r2SCAN+rVV10//rev-vdW-DF2 run on cyclo[C(CH)CHCHCHCH] adsorbed on Ir(100) (remark: the same calculation in rev-vdW-DF2 missed its lab check) finished: formation energy referenced to gas-phase CH₄ and H₂ = 4.78 eV
optB88-vdW//rev-vdW-DF2 run on Al(CH₃)₃Cl on Al/Ru-terminated RuAl(110) (remark: the same calculation in rev-vdW-DF2 missed its lab check; some starts fell apart, so it may be short-lived) finished: E_form using solid Al and CH₄, HCl and H₂ gases as references = -0.61 eV
rev-vdW-DF2 run on Rh(cyclo[C(CH₂)CHCHCHCH])/Rh(100) (remark: this method missed its lab check; an adsorbate's ring lies on the surface, and has nearly left its metal) finished: formation energy E_f with respect to solid rhodium and gaseous CH₄ and H₂ = 4.66 eV
rev-vdW-DF2 run on P(CH3)2 adsorbed on Al/Cu-terminated θ-CuAl2(101) (remark: this method missed its lab check) finished: formation energy taking CH₄(g), PH₃(g) and H₂(g) as reference states = -0.20 eV
HISS run on an O vacancy near the interface of amorphous HfO2 on amorphous Al2O3, 0.1 Å into the amorphous Al2O3 from interface 1, at a site bonded to 1 Al + 2 Hf, Fermi level at the VBM of amorphous HfO2, against O2 molecules (remark: one site in one model; the defect moves or rebonds away from this site; a lower structure may be missing; not checked against measurements) finished: formation energy, charge state +2 = -4.00 eV
HSE06 hybrid DFT run on chlorine substituting for oxygen in amorphous indium zinc oxide with In:Zn = 1:5, at an O site originally bonded to In at 2.04 Å, In at 2.08 Å, In at 2.13 Å, Fermi level at the conduction band minimum, against ½Cl2 and ½O2 (remark: a learned potential made the glass; not checked against measurements; one site in one model; the ion has left its site, so it's more like an interstitial near a neutral vacancy) finished: formation energy of the defect in the -1 charge state = 1.93 eV
optB88-vdW//rev-vdW-DF2 run on Ni(CH3)Cl adsorbed on Al-terminated NiAl(100) (remark: the same calculation in rev-vdW-DF2 missed its lab check) finished: E_form using solid Ni and CH₄, HCl and H₂ gases as references = -2.45 eV
rev-vdW-DF2 run on Ru(dmpd) adsorbed on Ru(10-15) precovered with 13.3 O per nm², 1.35 nm² cell, dmpd: 2,4-dimethylpentadienyl (remark: this method missed its lab check on clean surfaces; the search may have missed a lower arrangement of the layer) finished: formation energy E_f with respect to solid ruthenium and gaseous CH₄ and H₂ = 5.82 eV